According to DFT-HSE06, ClF3Nb8O28Ta4 (Cmmm) has a calculated electronic band gap E_g with SOC included of 3.29 eV, a density ρ of 6.22 g/cm3 and a signed distance to the hull of all other phases (positive above) of 66 meV atom⁻¹.
According to DFT-HSE06, Al7LuO48Si16 (P1) has a calculated electronic band gap E_g with SOC included of 5.57 eV.
According to DFT-HSE06, Ag3CuGa20S32 (I-42m) has a calculated electronic band gap E_g with SOC included of 2.25 eV, a density ρ of 3.82 g/cm3 and a signed distance to the hull of all other phases (positive above) of 8 meV atom⁻¹.
At the r²SCANh level, LuBi8In7O24 (P1) shows a calculated electronic band gap E_g with SOC included of 3.75 eV, a density ρ of 8.91 g/cm3 and a signed distance to the hull of all other phases (positive above) of 35 meV atom⁻¹.
At the r²SCANh level, Ag7LiRh8S16 (Cm) shows a calculated electronic band gap E_g with SOC included of 1.55 eV, a density ρ of 5.66 g/cm3 and a signed distance to the hull of all other phases (positive above) of 20 meV atom⁻¹.
At the r²SCANh level, Cu5NaS42Si6Y18 (R3) shows a calculated electronic band gap E_g with SOC included of 2.77 eV, a density ρ of 3.95 g/cm3 and a signed distance to the hull of all other phases (positive above) of 19 meV atom⁻¹.
At the DFT-HSE06 level, Ge64Ni (R-3m) shows a calculated electronic band gap E_g with SOC included of 0.41 eV.
At the r²SCANh level, Ag8Hf4O32P7Ta (P1) shows a calculated electronic band gap E_g with SOC included of 3.41 eV, a density ρ of 5.45 g/cm3 and a signed distance to the hull of all other phases (positive above) of 59 meV atom⁻¹.
At the r²SCANh level, Lu16O16Se7Te (C2/m) shows a calculated electronic band gap E_g with SOC included of 2.60 eV, a density ρ of 9.45 g/cm3 and a signed distance to the hull of all other phases (positive above) of 22 meV atom⁻¹.
According to DFT-HSE06, Ag3AuTa12O32 (P222) has a calculated electronic band gap E_g with SOC included of 3.02 eV, a density ρ of 10.01 g/cm3 and a signed distance to the hull of all other phases (positive above) of 52 meV atom⁻¹.
According to r²SCANh, Cu4Al3Sb(SO4)8 (C2/m) has a calculated electronic band gap E_g with SOC included of 3.57 eV, a density ρ of 3.24 g/cm3 and a signed distance to the hull of all other phases (positive above) of 85 meV atom⁻¹.
According to HSEsol, Ag8Ga7S8SbTe8 (P1) has a calculated electronic band gap E_g with SOC included of 1.51 eV, a density ρ of 5.63 g/cm3 and a signed distance to the hull of all other phases (positive above) of 58 meV atom⁻¹.
According to DFT-HSE06, BaCd2Mg28O32Zn (I4/mmm) has a calculated electronic band gap E_g with SOC included of 4.51 eV, a density ρ of 4.20 g/cm3 and a signed distance to the hull of all other phases (positive above) of 111 meV atom⁻¹.
At the HSEsol level, ordered Mg0.5Cd0.4375Zn0.0625Te0.25Se0.75 (P1) shows a calculated electronic band gap E_g with SOC included of 2.16 eV, a density ρ of 4.64 g/cm3 and a signed distance to the hull of all other phases (positive above) of 55 meV atom⁻¹.
At the DFT-HSE06 level, Ba16Hf3O48SnTi12 (I4mm) shows a calculated electronic band gap E_g with SOC included of 3.68 eV, a density ρ of 6.61 g/cm3 and a signed distance to the hull of all other phases (positive above) of 9 meV atom⁻¹.
According to r²SCANh, Ag16CaCd7S32Si8 (Cm) has a calculated electronic band gap E_g with SOC included of 2.23 eV, a density ρ of 4.41 g/cm3 and a signed distance to the hull of all other phases (positive above) of 7 meV atom⁻¹.
According to DFT-HSE06, La2Ti3O9 (C2/m) has a calculated electronic band gap E_g with SOC included of 3.56 eV.
At the HSEsol level, Ag8Al7AsMg16Te32 (I-42m) shows a calculated electronic band gap E_g with SOC included of 1.87 eV, a density ρ of 4.59 g/cm3 and a signed distance to the hull of all other phases (positive above) of 22 meV atom⁻¹.
At the DFT-HSE06 level, InAl31N32 (P-43m) shows a calculated electronic band gap E_g with SOC included of 4.49 eV.
According to DFT-HSE06, MoO48Pm16Se7 (P-1) (remark: 4f levels left out) has a calculated electronic band gap E_g with SOC included of 3.97 eV.
According to DFT-HSE06, Ba8F40GaRh7 (P-1) has a calculated electronic band gap E_g with SOC included of 2.61 eV.
At the DFT-HSE06 level, InGa7(BF4)8 (I-42m) shows a calculated electronic band gap E_g with SOC included of 5.48 eV.
According to r²SCANh, Ge8N32Si7Zn16Zr (P1) has a calculated electronic band gap E_g with SOC included of 3.91 eV, a density ρ of 5.61 g/cm3 and a signed distance to the hull of all other phases (positive above) of 23 meV atom⁻¹.
At the DFT-HSE06 level, ordered Na0.125Li2.875NbO4 (Cm) shows a calculated electronic band gap E_g with SOC included of 5.66 eV, a density ρ of 3.98 g/cm3 and a signed distance to the hull of all other phases (positive above) of 7 meV atom⁻¹.
At the DFT-HSE06 level, BePt7(SO4)8 (P-1) shows a calculated electronic band gap E_g with SOC included of 3.71 eV, a density ρ of 5.02 g/cm3 and a signed distance to the hull of all other phases (positive above) of 54 meV atom⁻¹.
At the DFT-HSE06 level, Bi7GaO48V8Zn16 (P1) shows a calculated electronic band gap E_g with SOC included of 3.90 eV.
At the DFT-HSE06 level, Al15As16S48Tl (Cm) shows a calculated electronic band gap E_g with SOC included of 1.73 eV.
According to DFT-HSE06, Ba24Bi15O64Sb (R3m) has a calculated electronic band gap E_g with SOC included of 2.99 eV.
According to r²SCANh, GeO40Pb24Ti7 (P1) has a calculated electronic band gap E_g with SOC included of 3.43 eV, a density ρ of 7.75 g/cm3 and a signed distance to the hull of all other phases (positive above) of 29 meV atom⁻¹.
At the DFT-HSE06 level, Ag4F48PTa7 (P1) shows a calculated electronic band gap E_g with SOC included of 3.06 eV.
At the r²SCAN+U level, Y16Mo15O48Te (P-1) shows a calculated electronic band gap E_g with SOC included of 1.02 eV.
According to DFT-HSE06, GeLa24O60Ti11 (Pm) has a calculated electronic band gap E_g with SOC included of 5.11 eV.